| formula | space group | system | method | remark | result |
|---|---|---|---|---|---|
| amorphous In-Ga-Zn oxide (In:Ga:Zn = 4:1:1) | - | O atom (bonded to 2 In and 2 Zn; 3.29 Å from the defect) at an O vacancy (charge 0; the missing O was bonded to 3 In; nearest metals In at 1.5 Å, In at 1.9 Å, In at 2.9 Å, In at 3.5 Å and In at 3.7 Å) | r2SCAN | such values missed their lab check; a learned potential made the glass; the structure isn't a minimum in HSE06 | quadrupole coupling C_Q of ¹⁷O 1.33 MHz; field-gradient asymmetry η 0.33 |
| RuAl(110) (clean surface) | - | surface Al atom (bonded to 6 Ru and 4 Al, and to F of the adsorbate; level with the adsorbate-free surface's top heavy atom) beside intact adsorbed BF3, coverage 1.00 per nm² | RPBE ΔSCF on r²SCAN+rVV10 geometries | its lab check passed, but had no case like this; its calibration, in a metal, may not carry over | core-level Al 2p3/2 binding energy (from the Fermi level, calibrated to one measured line) 72.38 eV |
| GaRhLi2 | No. 216 | - | PBEsol | not checked against measurements | ballistic conductance per area (across the (001) plane) 0.817 ×10¹⁵ S/m²; ballistic conductance per area (across the (110) plane) 0.775 ×10¹⁵ S/m²; ballistic conductance per area (across the (111) plane) 0.774 ×10¹⁵ S/m²; ballistic conductance per area (mean over all planes) 0.793 ×10¹⁵ S/m² |
| non-crystalline InGaZnO4 carrying 6.9 OH per nm² of surface | - | C atom (bonded to H and 2 O) of intact adsorbed HCOOH, coverage 0.86 per nm² | r²SCAN ΔSCF on r²SCAN+rVV10 geometries | not checked against measurements; one small patch, and a learned potential made the glass; the surface is metastable, as it has a lower form; less sure, as electrons probably drifted into a level that the hole pulls down | core-level C 1s binding-energy shift (relative to C bonded to H and 2 O in gaseous HCOOH) -1.68 eV; final-state (screening) part of the C 1s shift (relative to C bonded to H and 2 O in gaseous HCOOH) -2.12 eV |
| the gas-phase dissociation Ru(cod)(CO)3 → Ru(CO)3 + cod | - | cod: 1,5-cyclooctadiene | B2GP-PLYP-D3(BJ)//ωB97X-D3(BJ) | not checked against measurements | bond dissociation energy at 0 K 2.73 eV |
| non-crystalline Al2O3 with 7.2 surface OH groups per square nanometer | - | reaction Mo(CO)6 → Mo(CO)5* + CO at a full inhibitor layer of aniline (bound by aniline + OH* → C6H6N* + H2O; 4.5 per nm²), less one molecule per cell,, 1.11 nm² cell | rev-vdW-DF2//r²SCAN+rVV10 | not checked against measurements; one patch of a glass that a learned potential made; the slab has a lower form | reaction energy (from the separated reactants to the adsorbed products) 2.14 eV; reaction energy (from the separated reactants to the separated products) 2.28 eV |
| NH3 adsorbed on the clean Ag(111) surface | - | coverage 0.87 per nm², intact | rev-vdW-DF2 | the same calculation in r2SCAN+rVV10 missed its lab check | adsorption energy (negative if bound) -0.50 eV |
| InGaZnO4 (R3m) containing 1.4×10²¹ cm⁻³ of Al_Zn defects (11.1% of Zn sites) | - | crystal with Ga and Zn in separate layers, periodic array of neutral dopants, at the undoped r2SCAN lattice, no spin-orbit coupling | LAK on r²SCAN geometries | the same calculation in HSE06 missed its lab check | calculated change in the band gap (undoped host with as many electrons in jellium) 0.017 eV; rise of the absorption edge (undoped host with as many electrons in jellium) 1.343 eV; optical effective mass (undoped host with as many electrons in jellium) 0.465 m_e; unscreened plasma energy (undoped host with as many electrons in jellium) 2.01 eV |
| amorphous indium-gallium oxide (2:1 In:Ga) | - | O atom (bonded to 3 In and 1 Ga at 1.87 to 2.33 Å), defect-free, quenched sample 1 | r2SCAN | such values missed their lab check; a learned potential made the glass | quadrupole coupling C_Q of ¹⁷O 2.81 MHz; field-gradient asymmetry η 0.14 |
| 4H-SiC | - | H interstitial defect paired with an As atom occupying a Si lattice site, in its lowest form at each charge | r2SCAN | the pair may not be bound; its two charges lie on unlike sites or axes; not checked against measurements | transition level above valence band (+2/0) 0.95 eV; pressure coefficient of the transition level's height above the valence band (+2/0) 0 meV/GPa; pressure coefficient of the transition level's depth below the conduction band (+2/0) 2 meV/GPa |
| aqueous cleavage of the Ge-Ge bond of GeH3-GeH3 (a cluster model of germanium) by OH⁻ | - | 3 further explicit waters, etchant at 1 mol/L, direct path with no adduct | DLPNO-CCSD(T)/CBS//B3LYP-D4 plus ωB97M-V/SMD solvation | this method missed its lab check; ωB97M-V's barriers for Ge and SiGe are far above those from measured etch rates | Gibbs energy barrier at 25 °C (largest rise from the reactants or any minimum reached first) 105.2 kJ/mol; log10 of the Eyring rate per bond in s⁻¹ (25 °C, 1 mol/L of etchant) -5.6 |
| intermediate in the aqueous oxidation of the Ge-Si bond of GeH2-Si on an edge of a ten-atom cage cut from silicon and capped with H, as on a (100) face, with Si elsewhere (a cluster model of SiGe) by HO2⁻ | - | 3 further explicit waters, etchant at 1 mol/L, multistep oxidation; at this point: with the bond whole | B3LYP-D4/C-PCM | - | Ge-Si distance (bond to the leaving group) 2.872 Å |
| Au3Zr | No. 59 | with the a axis shorter than b | PBEsol + Boltzmann transport | the same calculation in r2SCAN missed its lab check | phonon-limited resistivity at 373 K (along a) 36.1 μΩ cm; phonon-limited resistivity at 373 K (along b) 21.8 μΩ cm; phonon-limited resistivity at 373 K (along c) 51.0 μΩ cm; phonon-limited resistivity at 373 K (averaged over directions) 32.2 μΩ cm |
| amorphous In2O3 | - | O atom (bonded to 4 In; 3.58 Å from the defect) at an O vacancy (charge +2; the missing O was bonded to 4 In; nearest metals In at 2.0 Å, In at 2.4 Å, In at 2.5 Å, In at 2.7 Å and In at 3.2 Å) | LAK on r²SCAN geometries | such values missed their lab check; a learned potential made the glass; includes a lasting rearrangement of the glass; the sign means little, as η is near 1 | quadrupole coupling C_Q of ¹⁷O -2.34 MHz |
| an extra Cu atom in amorphous Ni60Nb40 | - | relaxed from the largest voids, mean over sites | PBEsol on r²SCAN geometries | not checked against measurements; a learned potential made the glass | solution energy (against bulk Cu) 0.61 eV |
| diamond (C) | - | H interstitial defect paired with a single vacancy, charge -2, spin 1/2, about Cs symmetry, nucleus: C with 1 H at 1.10 Å and 3 C at 1.51 to 1.52 Å, 2.71 Å from the atom with the most spin | HSE06 | - | isotropic ¹³C hyperfine coupling a -8.32 MHz; axial ¹³C hyperfine coupling b (A∥ = a + 2b) -0.61 MHz; net spin on the atom (in its Voronoi cell) -0.001 electrons; net s spin on the atom (in its PAW sphere) -0.001 electrons; net p spin on the atom (in its PAW sphere) -0.002 electrons |